Formula  Case  Theory  Remark  Size of the quadrupole coupling C_Q of ¹¹⁵In (mean over the 5 sites where it's bonded to 5 O) [MHz]
a-In–Ga–Zn–O with cation ratio In:Ga:Zn = 2:1:3  metal with a share of the trapped electrons at an O vacancy (charge 0)  LAK on r2SCAN geometries  such values missed their lab check, which had only other elements; a learned potential made the glass; some sites may ionize in a larger cell; some sites include a lasting rearrangement of the glass  226